Computed values

## B6Mn2Ti (R-3m, #166), neutral B-site vacancy (V_B), pure-element reservoirs, 36-atom supercell
MACE-MPA-0 (machine-learned potential) results
energy of formation: 0.93 eV

## WMoO6 (P4cc), neutral W vacancy, 32-atom cell
PBEsol results
average displacement of first-nearest-neighbor atoms away from the defect site: -0.013 angstrom
maximum host-atom displacement: 0.197 angstrom

## Li3AgCl4 (Pm-3m)
PBE results
remark: doubtful: it includes the strain energy of another functional's geometry
alloy formation enthalpy from the Fm-3m parent compounds LiCl and AgCl: 28.98 meV atom⁻¹

## ordered Hf0.5Ti0.5Si (Pmn21, #31), (100) slab, t_film = 5.5 Å
r2SCAN results
density of states N(E) averaged over approximately EF ± 0.2 eV: 0.448 states/eV per atom

## LaO3Y (P-3m1, #164), (11-20) slab, t_film = 7.6 Å
PBEsol results
avg. NN distance rNN: 2.214 angstrom
z_max − z_min of the slab's atomic positions: 6.036 angstrom
shortest interatomic distance d_min: 2.102 angstrom

## RbNaTa4O12 (F-43m)
PBEsol results
average volume per atom: 15.9 Å^3/atom

## ordered Ge1.5Si1.5N4 (Pm, #6)
WC results
calculated max. energy gap near EF: 2.965 eV
calculated energy of the lowest unoccupied state relative to the highest occupied state: 2.965 eV

## Cd4Te3Se (P-43m)
r²SCAN+rVV10 results
remark: doubtful: it includes the strain energy of another functional's geometry
alloy formation enthalpy from the F-43m parent compounds CdTe and CdSe: 10.29 meV atom⁻¹